Compound & Symmetry & Functional & Bulk modulus B [GPa] \\
\hline
Al$_{2}$Sn$_{4}$O$_{11}$ (aluminum tin oxide) & P$\bar{1}$ & rVV10 & 131 \\